Simulation summary

(001) tetragonal NaAgF$_{4}$ surface (space group No. 140), terminated by a half-occupied layer of Ag over 2 F, from the bulk band edges
functional: r²SCAN
ionization potential: 9.06 eV

triclinic In$_{2}$O(PO$_{4}$) (space group No. 2), (001)-oriented surface, terminated by O over In, from the bulk band edges
functional: HSE
ionization potential: 6.85 eV